Computed values

[hybrid DFT (HSE06)] Zn4SeS3 (space group P-43m): calculated VBM–CBM gap = 2.95 eV
[r2SCANh] SrCa(O₂)₂ (space group C2, no. 5): magnetic moment per atom = 0.00 μB per atom
[r2SCAN+rVV10 with independent particles and HSE06's gap, at long wavelengths] Cu₂MgSiSeS₃ (space group Cm, no. 8): static birefringence Δn (IPA) = 0.079, n(0) (IPA) = 2.45
[BSE on r2SCAN] Ba₅Bi₂O₂ (space group P4/mmm, no. 123): O K-edge XLD = 1.12 Mb, BSE core-exciton binding energy of the first O K-edge peak = -1.2 eV
[DFT (r2SCAN)] Ga2AlAs3 (space group I-4m2): bulk modulus B = 74 GPa
[strained cells' stresses (r2SCAN+rVV10)] NbI2Cl2 (space group Immm): longitudinal elastic modulus (AMSET input) = 35 GPa
[PBEsol+DMFT at 600 K with no U on the anions] FeTi2O2(PO4)2 (space group P21/c): photon energy at which an insulator's DMFT absorption coefficient reaches 5 μm⁻¹ = 2.7 eV, α_DMFT(λ = 633 nm) = 2.0 per μm, 633 nm optical reflectivity within DMFT = 14 %, paramagnetic band gap in the DMFT optical calculation = 1.5 eV, DMFT-calculated solar absorptivity of the insulator at a film thickness of 200 nm = 25 %
[hybrid DFT (HSE06)] Ag₂CdSnTe₃S (space group Cm, no. 8): calculated minimum direct band gap = 0.66 eV
[r2SCAN+rVV10] LaSeS(111̄) slab (space group P2₁/c, no. 14): surface energy = 0.80 J m⁻²
[Boltzmann equation in r2SCAN] Cu₃SbTe₄ (space group I4̄2m, no. 121) (remark: without scattering by electrons; metallic, and in good metals electrons carry most of the heat; the lattice part leaves out scattering by electrons, so may be too high): anisotropy factor κ_lat(max)/κ_lat(min) at T = 300 K from the BTE with the r2SCAN meta-GGA = 1.24, lowest principal lattice thermal conductivity at 300 K from the phonon Boltzmann equation with r2SCAN force constants = 5.10 W/m-K, average lattice thermal conductivity at 300 K from the Boltzmann transport equation with r2SCAN = 5.91 W/m-K, mean phonon thermal conductivity κ_ph at 300 K and 20 nm grain size calculated with the r2SCAN functional = 1.75 W/m-K [measured: Cu3SbTe4 (phase not stated): thermal conductivity 5 W/(m K) (300 K)]
[Boltzmann equation in PBEsol] Os2Ge3 (space group Pbcn), temperature: 300: isotropic average of κ_ph at T = 300 K from the Peierls-Boltzmann equation at the PBEsol level = 3.88 W/m-K, smallest principal value of the PBEsol BTE lattice thermal conductivity tensor at 300 K = 3.35 W/m-K, lattice thermal conductivity anisotropy κ_max/κ_min at 300 K (PBEsol, BTE) = 1.35, mean relative phonon linewidth at 300 K (BTE, PBEsol) = 1.36 %, ratio of off-diagonal to total phonon thermal conductivity at 300 K in a PBEsol BTE calculation = 10.48 %
[r2SCAN, with independent particles] DyHg₆ (space group P4/mmm, no. 123): k_film(193 nm) = 1.37, film refractive index at 193 nm = 0.75
[linear response in r2SCAN] Rh₃Zn₄ (space group R3̄, no. 148): electron-phonon coupling constant λ = 0.172
[r2SCAN+DMFT at 600 K with a fixed double counting, paramagnetic, with an assumed rate for phonons] Mn₂Co₃Al (space group P3̄m1, no. 164), double counting: fixed, bands: r2scan, kelvin: 600: DMFT resistivity at 600 K = 177 μΩ-cm, thermopower at 600 K from DMFT = 11.1 uV/K
[DFT (r2SCAN)] MnFeSn (space group P3̄m1, no. 164): formation energy = 0.11 eV per atom
[hybrid DFT (HSE06)] InGeS (space group R3̄m, no. 166): hole Fermi surface complexity factor (HSE06) = 4.9, minimum effective mass of holes over all directions at the HSE06 level = 0.27 m_e, HSE06 hole effective mass along the heaviest direction = 0.45 m_e, smallest HSE06 direct gap between the top two valence bands near the band edge = 0.01 eV, assured p-type complexity factor at the HSE06 level = 4.3, assured HSE06 hole DOS effective mass = 0.81 m_e
[Boltzmann equation in r2SCAN] FeSi4P4 (space group P1): wave-like tunneling fraction of the lattice thermal conductivity at 300 K from the Boltzmann transport equation with r2SCAN = 0.20 %, anisotropy factor κ_lat(max)/κ_lat(min) at T = 300 K from the BTE with the r2SCAN meta-GGA = 1.20, lowest principal lattice thermal conductivity at 300 K from the phonon Boltzmann equation with r2SCAN force constants = 40.56 W/m-K, mean relative spectral width of the phonon modes at 300 K from Boltzmann transport theory at the r²SCAN level = 0.26 %, average lattice thermal conductivity at 300 K from the Boltzmann transport equation with r2SCAN = 44.14 W/m-K
[r2SCAN, with independent particles] ScRu₂B₃ (space group Cmcm, no. 63): k_film(193 nm) = 1.99, film refractive index at 193 nm = 1.91, thickness for OD 3 at 193 nm = 53 nm
[r2SCAN+rVV10] CaGa₂H₂(011̄1) slab (space group P3̄m1, no. 164): surface energy = 1.02 J m⁻²
[DFT (r2SCAN)] Sr₂Au₃In₄ (space group P6̄2m, no. 189): mean interband contribution to Im ε between 800 and 2500 nm = 44.3, average 700–1350 nm optical absorption per particle volume for a small spherical nanoparticle in water = 5.55 μm² per μm³, average 400–700 nm optical absorption per particle volume for a small spherical nanoparticle in water = 17.3 μm² per μm³
[DFT (r2SCAN)] LuGaO₃ (space group P6₃cm, no. 185): formation energy = -2.99 eV per atom
[DFT (r2SCAN)] TaMn3 (space group P3m1): bulk modulus B = 107 GPa
[r2SCAN+rVV10] Tl₄As₂O₇(001) slab (space group C2/c, no. 15): ionisation energy = 5.37 eV
[HSE06 with spin-orbit coupling] laitakarite (Bi₄Se₂S): HSE06 topologically non-trivial gap = 0.00 eV